According to DFT-r2SCAN, the (110) surface of A15 Mo3Ge (Pm-3n) has a surface energy γ of 2.48 J m-2.
At the r2SCAN+rVV10 level, the (121) surface of CdIn2GeP4 (I-4) shows a surface energy γ of 0.87 J m-2.
At the r2SCAN+U level, the (100) surface plane of MgMo<sub>2</sub>O<sub>4</sub> (Fd-3m) shows a surface energy γ of 1.68 J m-2.
According to DFT-r2SCAN, the (100) surface of Sr3AsBr3 (Pm-3m) has a surface energy γ of 0.31 J m-2.